Calculated properties

orthorhombic FeSe2F2 (Cmmm) by r2SCAN+rVV10 (remark: has imaginary modes; without LO-TO splitting) → top zone-centre optical mode 555 cm^-1
SrCaZnBi2 (Cmc21) by r2SCAN+rVV10 (remark: without LO-TO splitting) → top zone-centre optical mode 230 cm^-1
monoclinic Ca2Si9B36C (Cm) by r²SCAN (remark: without LO-TO splitting) → top zone-centre optical mode 1101 cm^-1
monoclinic SnSrS2 (P2_1/c) by r2SCAN+rVV10 (remark: without LO-TO splitting) → top zone-centre optical mode 284 cm^-1
monoclinic TaLi5O5 (C2/c) by r²SCAN (remark: without LO-TO splitting) → top zone-centre optical mode 832 cm^-1
orthorhombic VTl3O4 (Imm2) by r²SCAN (remark: without LO-TO splitting) → top zone-centre optical mode 833 cm^-1
rhombohedral In4MnAgS8 (R3m) by r²SCAN (remark: without LO-TO splitting) → top zone-centre optical mode 357 cm^-1
triclinic In2MnSeS3 (P1) by r2SCAN+rVV10 (remark: without LO-TO splitting) → top zone-centre optical mode 321 cm^-1
orthorhombic Pr4O8PCl (Pmn2_1) by r²SCAN (remark: without LO-TO splitting) → top zone-centre optical mode 1075 cm^-1
Ag3PO4 (P-43n) by r²SCAN (remark: has imaginary modes; without LO-TO splitting) → top zone-centre optical mode 980 cm^-1
SrLa3O4Se3 (Amm2) by r²SCAN (remark: has imaginary modes; without LO-TO splitting) → top zone-centre optical mode 516 cm^-1
orthorhombic SnInF5 (Immm) by r²SCAN (remark: has imaginary modes; without LO-TO splitting) → top zone-centre optical mode 533 cm^-1
monoclinic Tl2Te3 (C2/c) by r2SCAN+rVV10 (remark: without LO-TO splitting) → top zone-centre optical mode 147 cm^-1
BaAl2O4 (P6322) by r²SCAN (remark: has imaginary modes; without LO-TO splitting) → top zone-centre optical mode 971 cm^-1
rhombohedral ErOF by r²SCAN (remark: without LO-TO splitting) → top zone-centre optical mode 497 cm^-1
monoclinic NH4Co(HCO2)Cl2 (C2/c) by r2SCAN+U+rVV10 (remark: without LO-TO splitting) → top zone-centre optical mode 3407 cm^-1